First-principles data

When Fe₄B₃ (001) (C2/c) (7.5-Å-thick slab) is calculated with GGA-PBE, the mean nearest-neighbor separation is 1.932 Å, the film thickness (nucleus to nucleus) is 6.427 Å and the shortest interatomic distance is 1.801 Å.

We ran GGA-PBEsol on the (001) surface of TiGeO4 (I41/a) (7.7 Å film) and found that its IP is 7.66 eV.

We ran GGA-PBEsol on ZnSiS₃ (010) (Cc) (16.7-Å-thick slab) and found that its EA is 4.31 eV.

When ordered Hg₀.₂₅Zn₀.₇₅Se (Cm) is calculated with SevenNet-0 (machine-learned potential), the average volume per atom is 25.3 Å3/atom.